First-principles data

* HfCrSi [Pnma]: r2SCAN, with independent particles 193 nm k value of the film 1.90, film refractive index at 193 nm 2.10
* RuTaO4 [I41md]: r2SCAN, with independent particles 193 nm k value of the film 1.41, film refractive index at 193 nm 2.43, thickness for OD 3 at 193 nm 73 nm
* Al3 Ba1 Si1 [I4mm, #107]: r2SCAN+rVV10, with independent particles 193 nm k value of the film 2.03, film refractive index at 193 nm 0.61, thickness for OD 3 at 193 nm 57 nm
* Cu1 Mg4 Y1 [Cmmm, #65]: r2SCAN, with independent particles 193 nm k value of the film 1.51, film refractive index at 193 nm 0.50
* ZnIn2SnSb4 [I-42m]: r2SCAN+rVV10 with the gap of HSE06, with independent particles 193 nm k value of the film 2.29, film refractive index at 193 nm 0.89
* Bi1 Gd1 Sr1 [I4/mmm, #139]: r2SCAN, with independent particles 193 nm k value of the film 1.89, film refractive index at 193 nm 1.17
* layered perovskite Sr<sub>2</sub>MoO<sub>4</sub>: r2SCAN, with independent particles 193 nm k value of the film 0.70, film refractive index at 193 nm 2.18, thickness for OD 3 at 193 nm 150 nm
* Al2 Ba1 Zn3 [Cmcm, #63]: r2SCAN, with independent particles 193 nm k value of the film 1.88, film refractive index at 193 nm 0.48, thickness for OD 3 at 193 nm 63 nm
* Tc2Co [Cmcm]: r2SCAN, with independent particles 193 nm k value of the film 2.64, film refractive index at 193 nm 0.85, thickness for OD 3 at 193 nm 43 nm
* ilmenite-type MnSnO3 [R-3]: r2SCAN+U with the gap of HSE06, with independent particles 193 nm k value of the film 0.50, film refractive index at 193 nm 2.15
* Hf1 N1 Ti2 [C2/m, #12]: r2SCAN, with independent particles 193 nm k value of the film 1.99, film refractive index at 193 nm 1.63, thickness for OD 3 at 193 nm 54 nm
* CaIn5O8 [F-43m]: r2SCAN, with independent particles 193 nm k value of the film 0.50, film refractive index at 193 nm 2.25, thickness for OD 3 at 193 nm 210 nm
* Mg2 O3 V1 [C2/m, #12]: r2SCAN+U with the gap of HSE06, with independent particles 193 nm k value of the film 0.04, film refractive index at 193 nm 2.04
* Co6 V7 [R-3m, #166]: r2SCAN, with independent particles 193 nm k value of the film 2.44, film refractive index at 193 nm 0.82
* In6 Li1 Zr1 [P4/mmm, #123]: r2SCAN, with independent particles 193 nm k value of the film 2.13, film refractive index at 193 nm 0.41
* CrNi6Ga [P4/mmm]: r2SCAN, with independent particles 193 nm k value of the film 1.93, film refractive index at 193 nm 1.41